Calculated properties

| Crystal | System | Theory | Remark | Bond length C-H [Å] | Bond length C-N [Å] | Height above the adsorbate-free surface's top heavy atom [Å] |
|---|---|---|---|---|---|---|
| α-cristobalite SiO2(101) with 4.9 single silanols per nm² | C atom (in C4H11N2, which has no bond to the surface; bonded to 3 H and N; one of 2 alike) of reacted N,N'-dimethylacetamidine (turned into C4H11N2 (with H from the slab, with no bond to the surface)), coverage 0.61 per nm² | r2SCAN+rVV10 | other products may be lower | 1.09 | 1.45 | 1.2 |